DFT results

Cs2As2Te5 (space group P-1)
functional: r2SCAN+rVV10
electrons per atom (filled shells, Te 5s): 1.9
band centre from the valence band top (filled shells, Te 5s): -10.67 eV
electrons per atom (filled shells, Te 5p): 4.3
band centre from the valence band top (filled shells, Te 5p): -2.19 eV